Computed values

HSE06 predicts that neutral hydrogen in an interstitial position in Nb5Pd2 [I4/mmm] (35-atom cell) has a density of states within about 0.4 eV of the Fermi level of 0.672 states/eV per atom.

HSE06+D3 predicts that an isolated sheet of B7N4P3 [Cm] (1 layer) has a mean distance to the nearest neighbour of 1.545 Å, a height between the outermost atoms of 0.310 Å, a lattice constant a of 2.764 Å and a lattice constant b of 34.37 Å.